HfPtNiIn [F$\bar{4}$3m], (110) facet, 11.3 Å film | DFT (LDA) | E$_{vac}$ − E$_F$: 4.52 eV
LaSc$_2$O$_4$ [Fd$\bar{3}$m], neutral Sc$_{\mathrm{La}}$, 56-atom cell | DFT-r2SCAN | DOS within ~0.4 eV of E$_F$: 0.418 states/eV per atom
Mg2NiAg [Fm-3m], neutral Mg vacancy, 32-atom cell | DFT-HSE06 | DOS within ~0.4 eV of E$_F$: 0.347 states/eV per atom
stibnite Sb$_2$S$_3$ [Pnma] | r2SCAN+rVV10 | calculated E$_g$: 1.44 eV [experiment: band gap 1.63 eV (300 K, direct)]
LaGe$_3$ [R$\bar{3}$m] | SevenNet-l3i5 (machine-learned potential) | ΔH$_f$: -0.50 eV per atom
PtAlO4 [I41md], neutral Al vacancy, 24-atom cell, from the pure elements | PET-MAD-S 1.6 (machine-learned potential) | energy of formation: 12.50 eV
In$_2$Al$_5$As$_7$ [Cm] | DFT-r2SCAN | cell parameter a: 13.58 Å | b-axis length: 4.096 Å | unit-cell edge length c: 12.30 Å
NbMoCuAl$_3$ [P6$_3$mc] | DFT (LDA) (remark: doubtful: it includes the strain energy of another functional's geometry) | ΔH$_f$: -0.31 eV per atom
Ag2Al [P4/nmm], (001) surface, 12.0 Å film | DFT-HSE06 (remark: doubtful: it includes the strain energy of another functional's geometry) | E$_{surf}$: 1.25 J/m2
AcLaS4 [Cm], (010) surface, 10.3 Å film | DFT-PBEsol | E$_{surf}$: 0.60 J/m2
Ru$_4$SeCl$_9$Br$_2$ [Cm], close pair | rev-vdW-DF2 | DOS within ~0.4 eV of E$_F$: 0.640 states/eV per atom
Hf$_2$Pt [Fd$\bar{3}$m] | MACE-MPA-0 (machine-learned potential) | incompressibility: 140 GPa